Computed values

triclinic In8 Po1 S7 Se4 in P1, intermediate pair configuration
functional: MS1
remark: doubtful: it includes the strain energy of another functional's geometry
interaction energy of the pair (negative for attraction): 0.010 eV

Ti7PtC5 in Cm, close pair
functional: HSE06
remark: doubtful: it includes the strain energy of another functional's geometry
interaction energy of the pair (negative for attraction): 0.802 eV

monoclinic Ag3 Bi8 Cd1 S15 in Cm, far configuration
functional: HSE06
remark: doubtful: it includes the strain energy of another functional's geometry
interaction energy of the pair (negative for attraction): 0.126 eV

triclinic Al1 Cu2 Mg9 Pd4 in P1, far configuration
functional: LDA
remark: doubtful: it includes the strain energy of another functional's geometry
interaction energy of the pair (negative for attraction): 0.091 eV

HfSc8Ge3N3 in P1, close pair
functional: PBEsol
remark: doubtful: the reference from which the result counts may be unsound
interaction energy of the pair (negative for attraction): 0.172 eV

triclinic As1 Cs3 Fe3 Li3 S5 in P1, intermediate pair configuration
functional: r²SCAN+rVV10
remark: doubtful: it includes the strain energy of another functional's geometry
interaction energy of the pair (negative for attraction): -0.003 eV

trigonal S7 Sb1 Ta4 in P-3m1, far configuration
functional: HSE03+SOC
remark: doubtful: it includes the strain energy of another functional's geometry
interaction energy of the pair (negative for attraction): 0.124 eV

triclinic Cd4 Ge1 P7 Sr6 in P1, intermediate pair configuration
functional: PBEsol
remark: doubtful: the reference from which the result counts may be unsound
interaction energy of the pair (negative for attraction): 0.493 eV

Al2In13Ga9Se24 in P31m, middle pair
functional: r²SCAN+D3(BJ)
interaction energy of the pair (negative for attraction): 0.157 eV

orthorhombic Al1 Pd11 Sn4 in Ama2, far configuration
functional: HSE06
remark: doubtful: it includes the strain energy of another functional's geometry
interaction energy of the pair (negative for attraction): 0.489 eV

Cd4Zn3SeS6 in C2, close pair
functional: HISS
remark: doubtful: it includes the strain energy of another functional's geometry
interaction energy of the pair (negative for attraction): -0.015 eV

triclinic C10 N2 O3 Zr15 in P-1, far configuration
functional: r²SCAN+SOC
remark: doubtful: it includes the strain energy of another functional's geometry
interaction energy of the pair (negative for attraction): -0.050 eV

monoclinic As1 Gd6 O8 in Cm, far configuration
functional: r²SCAN
remark: doubtful: the cells may differ in a second way, such as a distortion that only some of them made, so their differences needn't come from the stated change
interaction energy of the pair (negative for attraction): -4.841 eV

Ba3Ti3PO8 in Cm, close pair
functional: HSE06
remark: doubtful: it includes the strain energy of another functional's geometry
interaction energy of the pair (negative for attraction): -5.010 eV

triclinic Pb5 S4 Se4 Sn2 Tl1 in P1, intermediate pair configuration
functional: HSE06
remark: doubtful: it includes the strain energy of another functional's geometry
interaction energy of the pair (negative for attraction): -0.364 eV

LaMo11Ir4 in P1, middle pair
functional: HSE12s
remark: doubtful: it includes the strain energy of another functional's geometry
interaction energy of the pair (negative for attraction): -1.813 eV

triclinic Fe8 Ga3 Ni1 in P1, two solute atoms near each other
functional: HSE06
remark: doubtful: it includes the strain energy of another functional's geometry
interaction energy of the pair (negative for attraction): -0.668 eV

orthorhombic Cd1 Ir4 Mo11 in Immm, two solute atoms near each other
functional: PET-OMat-S (machine-learned potential)
interaction energy of the pair (negative for attraction): -0.834 eV

Zr2Ta2Se7S in P-3m1, middle pair
functional: rVV10
remark: doubtful: the cell, or its vacuum, may be too small for this result
interaction energy of the pair (negative for attraction): 0.027 eV

monoclinic Ag4 Ga1 Mg4 Zn7 in C2/m, two solute atoms near each other
functional: r²SCAN
remark: doubtful
interaction energy of the pair (negative for attraction): 0.026 eV

triclinic Pt7 Sc4 Zn1 in P1, two solute atoms near each other
functional: PBEsol
remark: doubtful
interaction energy of the pair (negative for attraction): 0.475 eV

orthorhombic Pd25 Ta9 Zn2 in Immm, intermediate pair configuration
functional: HSE06
remark: doubtful: it includes the strain energy of another functional's geometry
interaction energy of the pair (negative for attraction): 0.023 eV

triclinic Ca7 Mg2 N5 S1 in P1, intermediate pair configuration
functional: PBEsol+D3(BJ)
remark: doubtful: it includes the strain energy of another functional's geometry
interaction energy of the pair (negative for attraction): 0.190 eV

tetragonal Hf1 O8 Pb5 in P-4b2, far configuration
functional: r²SCAN+rVV10+SOC
remark: doubtful: it includes the strain energy of another functional's geometry
interaction energy of the pair (negative for attraction): -0.040 eV

triclinic Fe3 H2 Na3 O22 Se6 in P1, two solute atoms near each other
functional: LDA+U
remark: doubtful: it includes the strain energy of another functional's geometry
interaction energy of the pair (negative for attraction): -0.528 eV

monoclinic Ga1 Ge2 Si13 W8 in Cm, intermediate pair configuration
functional: r²SCAN+SOC
remark: doubtful: it includes the strain energy of another functional's geometry
interaction energy of the pair (negative for attraction): 0.249 eV

monoclinic As1 Cd3 Se3 Te5 Zn6 in Cm, far configuration
functional: PBEsol+D3(BJ)
remark: doubtful: it includes the strain energy of another functional's geometry
interaction energy of the pair (negative for attraction): -0.005 eV

hexagonal Ir1 Si7 Y4 in P-6m2, intermediate pair configuration
functional: HSE06
remark: doubtful: it includes the strain energy of another functional's geometry
interaction energy of the pair (negative for attraction): 0.988 eV

monoclinic Al7 Cu4 Ni1 O16 in P2/m, far configuration
functional: r²SCAN
remark: doubtful: the cells may differ in a second way, such as a distortion that only some of them made, so their differences needn't come from the stated change
interaction energy of the pair (negative for attraction): 0.595 eV

triclinic N8 Re1 Si5 in P1, intermediate pair configuration
functional: PET-OMat-S (machine-learned potential)
interaction energy of the pair (negative for attraction): -0.984 eV

Cs3Ca3SeI8 in Cm, far pair
functional: PET-OMat-S (machine-learned potential)
interaction energy of the pair (negative for attraction): 0.560 eV

rhombohedral Ge1 S7 Ta4 in R3m, intermediate pair configuration
functional: rev-vdW-DF2
remark: doubtful: it includes the strain energy of another functional's geometry
interaction energy of the pair (negative for attraction): 0.052 eV